Crystal & Case & Method & ⟨d⟩ of the stretching bonds [Å] \\
\hline
α-cristobalite SiO$_{2}$(101) with a single-silanol density of 4.9 nm⁻² & band of the symmetric Mo-Cl stretch of Cl bonded to Mo (one mode per cell) at the reacting site before the step O-MoCl4* + N2H4 → O-MoCl3(NHNH2)* + HCl (earlier: MoCl5 binds at O-H and loses Cl as HCl), cell area 1.6 nm² & rev-vdW-DF2 & 2.262 \\